When vanadium tantalum oxide (VTaO4) (P-4m2) is calculated with PW91, the maximum atom-resolved spin moment is 1.789 Bohr magnetons.